Relaxed structures from a DFT study of Cl on C's site at the C core of the basal 90° Shockley partial in SiC (P63mc)

They can include metastable forms and reference structures, such as a clean host or a free molecule. Learned potentials proposed many of the starting structures, and made any amorphous part.

The host after the guest has left (448 C and 448 Si atoms), relaxed in r2SCAN:
896
Lattice="19.5304 -20.1947 -1.4829 17.7455 20.1947 1.5496 0 0 12.3107" pbc="T T T"
C 7.016 -2.957 -0.054
Si 5.317 -2.252 -0.061
C 19.095 -17.973 -0.022
Si 20.891 -17.346 -0.014
C 20.977 -15.452 0.003
C 15.685 -15.428 -0.011
Si 17.458 -14.805 -0.003
Si 22.768 -14.825 0.014
C 17.498 -12.912 0.015
C 22.811 -12.92 0.031
Si 15.735 -12.282 0.014
Si 21.039 -12.288 0.026
C 10.429 -10.412 0.024
C 15.738 -10.404 0.03
C 21.053 -10.393 0.039
Si 13.966 -9.787 0.031
Si 19.274 -9.765 0.037
Si 24.618 -9.745 0.05
C 8.653 -7.938 0.012
C 13.95 -7.912 0.049
C 29.974 -7.827 0.05
Si 10.424 -7.341 0.036
C 31.814 -5.319 0.027
Si 6.943 -4.83 -0.016
Si 28.182 -4.576 0.033
C 33.736 -2.814 -0.001
C 28.171 -2.602 -0.002
Si 31.967 -2.152 -0.021
Si 26.382 -12.308 0.053
C 26.397 -10.393 0.053
C 19.256 -7.869 0.052
C 24.618 -7.829 0.06
Si 15.706 -7.272 0.053
Si 21.027 -7.233 0.058
Si 26.401 -7.177 0.063
C 10.416 -5.485 0.058
C 15.66 -5.392 0.071
C 20.976 -5.342 0.075
C 26.387 -5.256 0.075
Si 12.147 -4.815 0.065
Si 17.403 -4.736 0.072
Si 22.744 -4.693 0.085
C 12.092 -2.917 0.08
C 17.286 -2.842 0.086
C 22.627 -2.799 0.112
Si 15.485 -2.237 0.081
Si 20.801 -2.189 0.1
Si 26.229 -2.074 0.124
C 15.173 -0.358 0.054
C 20.578 -0.305 0.117
Si 18.769 0.318 0.096
Si 10.316 -2.362 0.16
Si 24.049 0.371 0.181
C 25.843 -0.219 0.29
C 9.738 -0.543 0.505
C 8.215 -0.552 1.196
C 29.619 -0.196 1.3
Si 4.691 0.3 1.44
Si 31.408 0.384 1.426
Si 18.237 -17.335 1.518
C 18.323 -15.444 1.535
Si 14.829 -14.78 1.53
Si 20.104 -14.813 1.543
C 14.854 -12.897 1.549
Si 13.089 -12.274 1.55
Si 7.771 -7.336 1.547
C 7.786 -5.478 1.537
C 4.432 -2.875 1.486
C 30.999 -2.761 1.53
Si 7.872 -2.387 1.49
Si 2.704 -2.214 1.48
Si 34.668 -2.188 1.533
Si 29.21 -2.052 1.498
C 2.888 -0.317 1.456
C 34.874 -0.294 1.497
Si 36.675 0.33 1.516
C 4.902 2.192 1.475
C 31.581 2.273 1.499
Si 6.735 2.79 1.495
Si 33.355 2.879 1.516
Si 28.162 3.022 1.522
C 6.799 4.693 1.522
C 28.175 4.87 1.539
Si 29.945 5.45 1.538
C 12.204 9.772 1.546
Si 10.429 10.437 1.542
Si 15.775 10.401 1.546
C 15.801 12.305 1.53
C 21.105 12.289 1.54
Si 17.586 12.929 1.53
Si 22.877 12.898 1.544
Si 12.243 12.972 1.527
C 17.646 14.823 1.514
C 22.916 14.776 1.528
Si 14.1 15.482 1.506
Si 19.437 15.453 1.514
C 19.553 17.35 1.491
Si 17.808 17.994 1.484
C 23.645 -15.465 1.554
C 20.148 -12.915 1.561
C 25.482 -12.938 1.587
Si 18.381 -12.287 1.558
Si 23.707 -12.291 1.575
C 13.086 -10.408 1.565
C 18.39 -10.399 1.572
C 23.724 -10.387 1.585
Si 11.313 -9.801 1.564
Si 16.616 -9.772 1.572
Si 21.942 -9.755 1.582
Si 27.291 -9.745 1.595
C 11.303 -7.936 1.575
C 16.596 -7.885 1.588
C 21.932 -7.852 1.594
C 27.298 -7.817 1.599
Si 13.059 -7.299 1.584
Si 18.359 -7.249 1.592
Si 23.71 -7.209 1.601
Si 29.081 -7.171 1.587
C 13.025 -5.423 1.602
C 18.305 -5.361 1.607
C 23.671 -5.31 1.618
C 29.095 -5.236 1.574
Si 9.55 -4.897 1.607
Si 14.76 -4.76 1.606
Si 20.061 -4.716 1.615
Si 30.926 -4.661 1.563
Si 25.45 -4.645 1.624
C 14.655 -2.867 1.623
C 19.94 -2.823 1.633
Si 12.865 -2.267 1.639
Si 18.129 -2.206 1.623
C 17.895 -0.322 1.619
Si 16.057 0.294 1.604
C 10.475 2.101 1.649
C 15.913 2.187 1.599
C 21.248 2.23 1.625
C 26.427 2.392 1.631
Si 12.274 2.755 1.61
Si 17.685 2.827 1.605
Si 22.985 2.879 1.632
C 12.223 4.66 1.582
C 17.603 4.717 1.591
C 22.918 4.764 1.602
Si 8.608 5.301 1.575
Si 14.007 5.318 1.582
Si 19.371 5.361 1.593
Si 24.661 5.436 1.591
C 8.628 7.228 1.559
C 13.985 7.229 1.567
C 19.335 7.255 1.576
C 24.642 7.307 1.575
C 29.951 7.319 1.558
Si 12.198 7.857 1.56
Si 17.553 7.873 1.569
Si 22.868 7.9 1.576
Si 28.178 7.925 1.562
C 17.549 9.766 1.553
C 22.859 9.774 1.563
Si 21.09 10.401 1.556
Si 26.399 10.391 1.568
C 9.56 -3.063 1.675
C 25.356 -2.745 1.659
Si 23.493 -2.156 1.654
C 12.519 -0.389 1.673
C 23.222 -0.278 1.704
Si 21.422 0.339 1.657
Si 10.653 0.206 1.881
Si 26.623 0.547 1.873
Si 7.465 0.213 2.825
Si 28.83 0.548 2.803
C 5.597 -0.354 2.929
C 7.012 -2.975 3.041
Si 5.33 -2.25 3.015
C 32.233 -0.265 2.98
Si 2.05 0.322 2.998
Si 34.03 0.346 3.029
C 7.664 2.114 3.01
C 2.224 2.214 3.01
C 29.004 2.395 3.04
Si 4.034 2.833 3.015
Si 30.763 2.942 3.045
C 14.977 14.838 3.049
Si 16.78 15.463 3.049
C 16.895 17.361 3.028
C 19.092 -17.971 3.057
Si 20.887 -17.344 3.065
C 15.684 -15.427 3.066
C 20.974 -15.45 3.081
Si 17.457 -14.804 3.075
Si 22.765 -14.822 3.092
C 17.497 -12.911 3.093
C 22.809 -12.918 3.109
Si 15.734 -12.281 3.091
Si 21.038 -12.287 3.104
Si 26.385 -12.31 3.13
C 10.429 -10.41 3.101
C 15.736 -10.402 3.106
C 21.053 -10.392 3.117
C 26.399 -10.393 3.131
Si 13.964 -9.783 3.105
Si 19.274 -9.764 3.114
Si 24.619 -9.746 3.127
C 8.651 -7.941 3.091
C 13.946 -7.904 3.119
C 19.257 -7.868 3.127
C 24.618 -7.83 3.138
C 29.974 -7.825 3.127
Si 10.424 -7.347 3.118
Si 15.703 -7.266 3.125
Si 21.028 -7.233 3.135
Si 26.402 -7.176 3.14
C 10.418 -5.497 3.143
C 15.655 -5.383 3.141
C 20.977 -5.341 3.15
C 31.814 -5.319 3.105
Si 6.94 -4.845 3.069
Si 12.148 -4.818 3.148
Si 17.402 -4.734 3.146
Si 28.182 -4.576 3.11
C 33.735 -2.814 3.077
C 28.171 -2.602 3.075
Si 31.967 -2.152 3.057
C 18.599 2.212 3.147
C 34.199 2.236 3.054
Si 15.008 2.809 3.142
C 9.516 4.631 3.124
C 14.928 4.702 3.125
C 20.271 4.737 3.136
C 25.542 4.836 3.131
C 30.808 4.815 3.072
Si 5.917 5.343 3.058
Si 11.312 5.291 3.119
Si 16.703 5.347 3.126
Si 22.026 5.384 3.136
Si 27.297 5.469 3.088
C 11.306 7.216 3.101
C 16.667 7.247 3.111
C 21.994 7.271 3.117
C 27.293 7.33 3.099
Si 9.527 7.867 3.095
Si 14.881 7.866 3.103
Si 20.217 7.884 3.112
Si 25.519 7.919 3.111
C 9.536 9.79 3.083
C 14.881 9.767 3.088
C 20.208 9.769 3.097
C 25.513 9.781 3.107
Si 13.104 10.412 3.082
Si 18.438 10.401 3.089
Si 23.74 10.394 3.101
C 13.127 12.325 3.068
C 18.459 12.298 3.072
C 23.744 12.269 3.087
Si 14.921 12.941 3.066
Si 20.236 12.92 3.075
C 20.292 14.808 3.059
Si 22.073 15.425 3.062
C 26.387 -5.256 3.152
Si 22.744 -4.693 3.161
C 12.091 -2.934 3.181
C 17.286 -2.841 3.16
C 22.628 -2.799 3.187
Si 10.327 -2.394 3.248
Si 15.489 -2.228 3.16
Si 20.802 -2.188 3.172
Si 26.229 -2.074 3.201
C 15.243 -0.343 3.165
C 20.576 -0.304 3.184
Si 13.41 0.272 3.186
Si 18.766 0.32 3.157
C 13.231 2.164 3.152
C 23.864 2.262 3.177
Si 9.528 2.698 3.156
Si 20.352 2.851 3.156
Si 25.566 2.974 3.167
Si 24.049 0.371 3.258
C 25.843 -0.219 3.368
C 9.896 -0.561 3.567
C 8.313 -0.544 4.253
C 29.618 -0.195 4.378
C 2.928 -0.316 4.524
Si 4.758 0.297 4.495
Si 31.407 0.384 4.504
C 4.928 2.189 4.543
C 17.991 19.89 4.544
Si 18.236 -17.334 4.595
C 23.647 -15.466 4.626
C 18.322 -15.443 4.612
Si 14.829 -14.78 4.608
Si 20.103 -14.812 4.621
C 14.854 -12.898 4.627
C 20.148 -12.914 4.638
Si 13.089 -12.274 4.626
Si 18.381 -12.286 4.635
C 13.087 -10.409 4.64
C 18.39 -10.399 4.649
Si 11.314 -9.802 4.643
Si 16.616 -9.772 4.647
Si 7.773 -7.338 4.627
C 7.79 -5.481 4.62
Si 30.926 -4.661 4.641
C 4.444 -2.87 4.565
C 30.999 -2.761 4.608
Si 7.902 -2.379 4.563
Si 2.716 -2.212 4.558
Si 34.667 -2.188 4.611
Si 29.209 -2.052 4.575
C 34.872 -0.294 4.576
Si 36.672 0.332 4.596
C 31.581 2.273 4.577
Si 6.77 2.773 4.555
Si 33.354 2.879 4.594
Si 28.162 3.022 4.6
C 6.811 4.682 4.592
C 28.174 4.87 4.616
Si 8.62 5.289 4.647
Si 29.944 5.45 4.616
C 8.632 7.222 4.634
C 13.989 7.236 4.645
C 29.951 7.319 4.635
Si 12.201 7.861 4.638
Si 17.557 7.877 4.647
Si 28.178 7.926 4.639
C 12.205 9.775 4.624
C 17.55 9.769 4.631
C 22.858 9.772 4.642
Si 10.43 10.439 4.619
Si 15.776 10.404 4.624
Si 21.089 10.399 4.634
Si 26.398 10.389 4.646
C 15.801 12.306 4.608
C 21.103 12.286 4.618
Si 17.586 12.929 4.609
Si 22.875 12.893 4.623
Si 12.243 12.972 4.605
C 17.647 14.822 4.592
C 22.913 14.768 4.608
Si 14.101 15.482 4.584
Si 19.437 15.451 4.594
C 19.553 17.348 4.574
Si 17.808 17.993 4.566
C 25.482 -12.939 4.661
Si 23.708 -12.292 4.651
C 23.725 -10.387 4.662
Si 21.943 -9.755 4.659
Si 27.291 -9.744 4.672
C 11.305 -7.939 4.656
C 16.597 -7.884 4.66
C 21.932 -7.852 4.672
C 27.298 -7.817 4.676
Si 13.062 -7.303 4.66
Si 18.36 -7.249 4.667
Si 23.71 -7.209 4.679
Si 29.081 -7.17 4.665
C 13.033 -5.431 4.678
C 18.308 -5.362 4.68
C 23.671 -5.31 4.695
C 29.095 -5.236 4.652
Si 9.555 -4.903 4.692
Si 14.767 -4.762 4.683
Si 20.065 -4.717 4.69
Si 25.45 -4.645 4.701
C 14.672 -2.869 4.701
C 19.949 -2.824 4.707
C 25.356 -2.745 4.736
Si 12.889 -2.266 4.72
Si 18.145 -2.207 4.695
Si 23.493 -2.156 4.731
C 17.939 -0.321 4.696
Si 16.133 0.303 4.685
Si 21.42 0.338 4.731
C 10.512 2.09 4.734
C 15.939 2.197 4.681
C 21.245 2.23 4.701
C 26.426 2.392 4.709
Si 12.306 2.768 4.696
Si 17.7 2.835 4.685
Si 22.983 2.879 4.709
C 12.234 4.67 4.663
C 17.612 4.724 4.669
C 22.917 4.764 4.679
Si 14.018 5.328 4.661
Si 19.376 5.365 4.671
Si 24.66 5.436 4.668
C 19.338 7.258 4.654
C 24.642 7.307 4.653
Si 22.868 7.899 4.654
C 9.575 -3.07 4.77
C 12.604 -0.381 4.768
C 23.221 -0.278 4.78
Si 10.736 0.196 4.994
Si 26.622 0.546 4.951
Si 7.524 0.216 5.915
Si 28.829 0.548 5.881
C 5.64 -0.352 6.006
C 19.094 -17.971 6.132
Si 20.891 -17.344 6.137
C 15.684 -15.427 6.144
C 7.042 -2.954 6.126
Si 5.351 -2.244 6.093
Si 31.966 -2.152 6.135
C 32.232 -0.265 6.057
Si 2.067 0.323 6.064
Si 34.029 0.347 6.107
C 7.688 2.114 6.086
C 2.23 2.215 6.081
C 34.198 2.237 6.132
C 29.003 2.395 6.117
Si 4.043 2.831 6.082
Si 30.762 2.942 6.123
C 30.808 4.815 6.15
Si 5.92 5.34 6.127
C 13.127 12.326 6.146
Si 14.921 12.941 6.144
C 14.977 14.838 6.127
C 20.295 14.81 6.138
Si 22.078 15.428 6.141
Si 16.78 15.463 6.128
C 16.894 17.36 6.107
C 20.976 -15.451 6.157
Si 17.458 -14.805 6.153
Si 22.768 -14.824 6.166
C 17.498 -12.912 6.171
C 22.811 -12.919 6.185
Si 15.735 -12.282 6.169
Si 21.039 -12.287 6.181
Si 26.384 -12.309 6.204
C 10.429 -10.412 6.178
C 15.739 -10.405 6.183
C 21.053 -10.392 6.194
C 26.398 -10.392 6.208
Si 13.967 -9.789 6.181
Si 19.274 -9.765 6.192
Si 24.619 -9.745 6.205
C 8.653 -7.939 6.171
C 13.953 -7.916 6.191
C 19.256 -7.869 6.204
C 24.618 -7.829 6.216
C 29.974 -7.825 6.205
Si 10.427 -7.347 6.199
Si 15.708 -7.272 6.2
Si 21.028 -7.233 6.212
Si 26.401 -7.176 6.218
C 10.424 -5.495 6.229
C 15.666 -5.391 6.212
C 20.977 -5.342 6.227
C 26.387 -5.255 6.23
C 31.814 -5.319 6.183
Si 6.953 -4.831 6.15
Si 12.16 -4.83 6.223
Si 17.411 -4.738 6.221
Si 22.745 -4.694 6.238
Si 28.182 -4.575 6.188
C 17.31 -2.846 6.233
C 33.734 -2.814 6.154
C 28.171 -2.602 6.153
Si 15.524 -2.23 6.228
C 15.325 -0.343 6.227
Si 13.522 0.273 6.234
Si 18.786 0.319 6.241
C 13.261 2.166 6.232
C 18.604 2.212 6.23
Si 9.557 2.687 6.237
Si 15.028 2.817 6.223
Si 20.355 2.851 6.236
Si 25.566 2.973 6.245
C 9.526 4.626 6.202
C 14.937 4.708 6.204
C 20.273 4.738 6.216
C 25.542 4.835 6.208
Si 11.318 5.295 6.197
Si 16.709 5.352 6.205
Si 22.028 5.385 6.215
Si 27.297 5.469 6.166
C 11.307 7.219 6.179
C 16.67 7.25 6.189
C 21.995 7.272 6.196
C 27.293 7.33 6.176
Si 9.528 7.869 6.17
Si 14.883 7.869 6.182
Si 20.218 7.885 6.192
Si 25.519 7.919 6.189
C 9.537 9.791 6.159
C 14.882 9.769 6.166
C 20.208 9.77 6.176
C 25.513 9.781 6.186
Si 13.104 10.413 6.161
Si 18.438 10.403 6.169
Si 23.74 10.394 6.179
C 18.46 12.299 6.151
C 23.745 12.268 6.166
Si 20.238 12.921 6.154
C 12.117 -2.947 6.254
C 22.631 -2.8 6.265
Si 10.361 -2.393 6.339
Si 20.806 -2.189 6.25
Si 26.228 -2.074 6.279
C 20.587 -0.306 6.265
Si 24.046 0.371 6.335
C 23.863 2.262 6.255
C 25.84 -0.219 6.445
C 9.978 -0.555 6.723
C 8.378 -0.522 7.372
C 29.618 -0.195 7.456
C 4.448 -2.865 7.637
Si 2.718 -2.21 7.63
C 2.93 -0.315 7.593
Si 4.761 0.3 7.561
Si 31.407 0.384 7.582
C 4.927 2.191 7.611
Si 6.763 2.78 7.619
C 19.556 17.35 7.648
Si 17.81 17.994 7.641
C 18.001 19.89 7.615
Si 18.238 -17.335 7.672
C 23.648 -15.468 7.702
C 18.323 -15.444 7.69
Si 14.829 -14.78 7.686
Si 20.105 -14.814 7.698
C 14.855 -12.898 7.705
C 20.149 -12.915 7.716
C 25.483 -12.94 7.738
Si 13.09 -12.275 7.705
Si 18.382 -12.287 7.713
Si 23.708 -12.292 7.729
C 13.089 -10.409 7.719
C 18.391 -10.4 7.727
C 23.725 -10.388 7.74
Si 11.315 -9.806 7.72
Si 16.617 -9.774 7.725
Si 21.942 -9.755 7.737
Si 27.29 -9.745 7.749
C 11.309 -7.945 7.734
C 16.597 -7.887 7.738
C 21.931 -7.852 7.75
Si 7.778 -7.327 7.706
Si 13.07 -7.321 7.731
Si 18.36 -7.251 7.745
Si 29.081 -7.171 7.743
C 7.801 -5.462 7.702
C 13.052 -5.461 7.741
C 29.094 -5.236 7.73
Si 30.925 -4.661 7.719
C 30.998 -2.761 7.686
Si 7.938 -2.354 7.657
Si 34.668 -2.188 7.687
Si 29.208 -2.051 7.653
C 34.874 -0.294 7.65
Si 36.675 0.332 7.668
C 31.581 2.273 7.655
Si 33.354 2.879 7.672
Si 28.162 3.022 7.677
C 6.809 4.687 7.661
C 12.239 4.672 7.74
C 17.612 4.723 7.75
C 28.174 4.87 7.694
Si 8.616 5.3 7.713
Si 14.02 5.329 7.738
Si 24.661 5.435 7.746
Si 29.944 5.45 7.693
C 8.63 7.228 7.706
C 13.99 7.236 7.722
C 19.338 7.258 7.733
C 24.642 7.306 7.731
C 29.951 7.319 7.713
Si 12.201 7.861 7.717
Si 17.556 7.877 7.727
Si 22.868 7.9 7.733
Si 28.178 7.924 7.716
C 12.205 9.775 7.702
C 17.55 9.769 7.711
C 22.859 9.774 7.721
Si 10.429 10.438 7.697
Si 15.775 10.403 7.704
Si 21.091 10.402 7.713
Si 26.399 10.39 7.725
C 15.801 12.306 7.687
C 21.107 12.289 7.696
Si 17.587 12.93 7.687
Si 22.88 12.899 7.701
Si 12.243 12.972 7.683
C 17.648 14.823 7.67
C 22.923 14.777 7.687
Si 14.1 15.482 7.662
Si 19.439 15.453 7.671
C 27.297 -7.818 7.754
Si 23.71 -7.209 7.757
C 18.31 -5.365 7.759
C 23.67 -5.31 7.773
Si 9.572 -4.886 7.781
Si 14.783 -4.779 7.755
Si 20.067 -4.719 7.769
Si 25.45 -4.645 7.779
C 14.716 -2.889 7.766
C 19.954 -2.826 7.787
C 25.356 -2.745 7.815
Si 12.95 -2.301 7.775
Si 18.152 -2.21 7.776
Si 23.493 -2.156 7.81
C 12.769 -0.408 7.756
C 17.955 -0.324 7.781
Si 16.156 0.299 7.768
Si 21.421 0.337 7.815
C 10.542 2.08 7.829
C 15.94 2.193 7.768
C 21.246 2.229 7.782
C 26.426 2.392 7.786
Si 12.321 2.772 7.773
Si 17.701 2.834 7.768
Si 22.984 2.878 7.788
C 22.918 4.764 7.758
Si 19.376 5.365 7.751
C 9.618 -3.04 7.876
C 23.221 -0.278 7.861
Si 26.621 0.546 8.028
Si 11.008 0.19 8.069
Si 7.496 0.245 9.02
Si 28.829 0.548 8.959
C 5.617 -0.345 9.079
C 32.233 -0.265 9.134
Si 2.06 0.323 9.133
C 19.095 -17.972 9.209
Si 20.892 -17.346 9.215
C 20.977 -15.452 9.235
C 15.685 -15.428 9.222
Si 17.459 -14.805 9.231
Si 22.769 -14.825 9.244
C 17.498 -12.913 9.248
Si 15.736 -12.282 9.247
C 8.654 -7.941 9.247
Si 6.955 -4.81 9.228
C 7.041 -2.921 9.201
C 33.735 -2.814 9.231
C 28.171 -2.602 9.231
Si 5.343 -2.235 9.165
Si 31.967 -2.152 9.212
Si 34.031 0.346 9.183
C 7.659 2.139 9.151
C 2.229 2.214 9.155
C 34.199 2.237 9.209
C 29.003 2.395 9.195
Si 4.042 2.83 9.155
Si 30.762 2.942 9.2
C 30.808 4.815 9.228
Si 5.92 5.339 9.202
Si 27.297 5.469 9.243
Si 9.526 7.867 9.246
C 9.536 9.789 9.237
C 14.88 9.765 9.246
Si 13.104 10.412 9.239
Si 18.439 10.403 9.247
C 13.127 12.325 9.224
C 18.462 12.299 9.229
C 23.75 12.275 9.244
Si 14.921 12.941 9.222
Si 20.24 12.923 9.231
C 14.977 14.838 9.205
C 20.297 14.812 9.214
Si 22.08 15.433 9.217
Si 16.78 15.463 9.204
C 16.894 17.361 9.182
C 22.812 -12.92 9.263
Si 21.039 -12.288 9.259
Si 26.383 -12.309 9.283
C 10.429 -10.412 9.257
C 15.739 -10.404 9.262
C 21.053 -10.393 9.272
C 26.397 -10.393 9.286
Si 13.966 -9.788 9.262
Si 19.274 -9.765 9.27
Si 24.618 -9.746 9.282
C 13.95 -7.913 9.277
C 19.256 -7.869 9.284
C 24.617 -7.83 9.293
C 29.974 -7.826 9.283
Si 10.427 -7.354 9.275
Si 15.708 -7.277 9.28
Si 21.027 -7.234 9.291
Si 26.401 -7.177 9.296
C 10.434 -5.507 9.303
C 15.668 -5.399 9.294
C 20.976 -5.342 9.307
C 26.386 -5.256 9.308
C 31.814 -5.32 9.261
Si 12.186 -4.883 9.286
Si 17.413 -4.742 9.301
Si 22.744 -4.694 9.318
Si 28.182 -4.576 9.266
C 12.198 -3.052 9.297
C 17.313 -2.85 9.315
C 22.629 -2.8 9.345
Si 15.53 -2.245 9.311
Si 20.804 -2.19 9.333
C 15.338 -0.357 9.311
Si 13.548 0.239 9.283
Si 18.778 0.317 9.331
C 13.239 2.131 9.316
C 18.603 2.21 9.312
C 23.864 2.262 9.334
Si 9.509 2.723 9.284
Si 15.012 2.804 9.308
Si 20.354 2.85 9.316
Si 25.566 2.973 9.323
C 9.509 4.646 9.261
C 14.926 4.696 9.283
C 20.272 4.737 9.294
C 25.542 4.835 9.286
Si 11.306 5.29 9.27
Si 16.702 5.345 9.285
Si 22.027 5.384 9.293
C 11.305 7.215 9.256
C 16.666 7.245 9.267
C 21.994 7.272 9.274
C 27.293 7.33 9.254
Si 14.878 7.863 9.262
Si 20.218 7.885 9.27
Si 25.519 7.919 9.267
C 20.209 9.771 9.254
C 25.513 9.781 9.263
Si 23.742 10.398 9.257
Si 10.516 -2.39 9.426
Si 26.228 -2.074 9.357
C 20.583 -0.306 9.351
Si 24.047 0.371 9.415
C 25.841 -0.219 9.524
C 11.024 -0.561 9.893
C 29.619 -0.195 10.533
C 12.539 -0.526 10.646
C 8.122 -0.405 10.61
Si 4.722 0.299 10.638
Si 18.239 -17.336 10.75
C 4.438 -2.865 10.709
Si 7.912 -2.303 10.733
Si 2.709 -2.212 10.705
Si 29.209 -2.052 10.731
C 2.906 -0.316 10.666
C 34.874 -0.294 10.728
Si 36.676 0.331 10.745
Si 31.408 0.384 10.659
C 4.916 2.189 10.692
C 31.581 2.273 10.732
Si 6.749 2.783 10.708
Si 33.355 2.879 10.749
C 6.804 4.688 10.744
C 17.647 14.823 10.747
Si 14.1 15.482 10.739
Si 19.438 15.453 10.747
C 19.554 17.35 10.721
Si 17.809 17.994 10.716
C 17.997 19.89 10.688
C 23.647 -15.468 10.783
C 18.324 -15.445 10.768
Si 14.829 -14.78 10.763
Si 20.105 -14.814 10.776
C 14.855 -12.898 10.783
C 20.149 -12.916 10.794
C 25.483 -12.939 10.818
Si 13.09 -12.275 10.783
Si 18.382 -12.288 10.791
Si 23.708 -12.292 10.807
C 13.089 -10.409 10.799
C 18.391 -10.4 10.806
C 23.724 -10.388 10.818
Si 11.314 -9.806 10.799
Si 16.616 -9.774 10.805
Si 21.942 -9.755 10.815
Si 27.29 -9.746 10.828
C 11.308 -7.944 10.813
C 16.596 -7.886 10.821
C 21.931 -7.852 10.828
C 27.297 -7.818 10.832
Si 7.777 -7.329 10.779
Si 13.066 -7.315 10.824
Si 18.359 -7.251 10.826
Si 23.71 -7.209 10.835
Si 29.081 -7.171 10.82
C 7.798 -5.466 10.77
C 13.042 -5.449 10.846
C 18.307 -5.364 10.842
C 29.095 -5.237 10.807
Si 9.559 -4.874 10.83
Si 14.782 -4.788 10.838
Si 20.064 -4.718 10.85
Si 30.926 -4.662 10.796
C 14.71 -2.907 10.849
C 30.999 -2.761 10.764
Si 12.942 -2.355 10.827
Si 34.668 -2.188 10.765
C 15.93 2.186 10.847
Si 12.219 2.689 10.835
Si 17.694 2.829 10.846
Si 28.162 3.022 10.755
C 12.196 4.624 10.812
C 17.607 4.718 10.827
C 22.918 4.763 10.835
C 28.175 4.87 10.772
Si 8.61 5.298 10.794
Si 13.992 5.3 10.815
Si 19.373 5.362 10.828
Si 24.661 5.436 10.824
Si 29.945 5.45 10.771
C 8.628 7.225 10.786
C 13.978 7.218 10.8
C 19.335 7.256 10.81
C 24.642 7.307 10.809
C 29.952 7.319 10.791
Si 12.196 7.857 10.794
Si 17.553 7.873 10.804
Si 22.868 7.901 10.81
Si 28.178 7.924 10.794
C 12.204 9.772 10.78
C 17.549 9.766 10.788
C 22.86 9.775 10.797
Si 10.428 10.437 10.775
Si 15.775 10.402 10.781
Si 21.092 10.403 10.79
Si 26.399 10.389 10.801
C 15.801 12.305 10.764
C 21.109 12.292 10.774
Si 17.586 12.93 10.764
Si 22.882 12.904 10.778
Si 12.243 12.972 10.76
C 22.927 14.786 10.763
C 23.67 -5.31 10.851
Si 25.45 -4.645 10.857
C 9.589 -3.016 10.882
C 19.947 -2.825 10.869
C 25.356 -2.745 10.893
Si 18.14 -2.21 10.862
Si 23.492 -2.156 10.889
C 17.927 -0.325 10.873
C 23.221 -0.278 10.94
Si 16.111 0.293 10.863
Si 21.421 0.338 10.895
C 10.332 2.083 10.882
C 21.247 2.229 10.861
C 26.426 2.392 10.864
Si 22.984 2.879 10.866
Si 9.849 0.215 11.053
Si 26.623 0.547 11.106
Si 28.83 0.548 12.036
Si 7.273 0.236 12.141
C 5.492 -0.352 12.198
C 32.234 -0.265 12.212
Si 2.055 0.321 12.219
C 2.227 2.212 12.236
Si 4.037 2.83 12.241
Si 13.269 0.228 12.34
Si 34.032 0.346 12.261
C 7.604 2.127 12.271
C 34.2 2.236 12.287
C 29.004 2.395 12.273
Si 30.763 2.942 12.278
C 30.808 4.815 12.305
Si 5.918 5.341 12.286
Si 11.3 5.282 12.35
Si 27.297 5.469 12.321
C 11.303 7.21 12.333
C 16.661 7.24 12.343
C 27.293 7.33 12.332
Si 9.525 7.865 12.326
Si 14.875 7.86 12.336
Si 20.217 7.884 12.346
Si 25.519 7.919 12.344
C 9.535 9.788 12.315
C 14.879 9.763 12.32
C 20.209 9.77 12.33
C 25.513 9.781 12.341
Si 13.103 10.411 12.316
Si 18.438 10.402 12.323
Si 23.742 10.398 12.334
C 13.127 12.324 12.301
C 18.461 12.299 12.306
C 23.749 12.274 12.321
Si 14.921 12.941 12.299
Si 20.238 12.922 12.308
C 14.977 14.838 12.282
C 20.294 14.812 12.29
Si 22.076 15.433 12.292
Si 16.78 15.463 12.281
C 16.894 17.361 12.259
C 13.183 2.125 12.367
C 18.601 2.21 12.388
C 23.865 2.262 12.411
Si 9.469 2.726 12.4
Si 14.98 2.785 12.368
Si 20.353 2.85 12.393
Si 25.567 2.974 12.4
C 9.495 4.645 12.361
C 14.911 4.683 12.357
C 20.271 4.737 12.371
C 25.542 4.835 12.364
Si 16.692 5.337 12.359
Si 22.026 5.384 12.37
C 21.994 7.271 12.351
C 17.995 19.889 13.769
